Calculated properties

r²SCAN gives interstitial N at the coincidence interface of NiAl(110) with Si-terminated 3C-SiC(111) (area per solute 1.16 nm², supercell with 10:14 surface cells, rotation angle 10.9°, in-plane strains in SiC of 1.4% and -0.6%) (remark: not checked against measurements; an idealized interface, with no sites tried inside the SiC) an interstitial-solute segregation energy to the NiAl fracture surface from bulk NiAl (negative for favorable segregation) of -1.77 eV.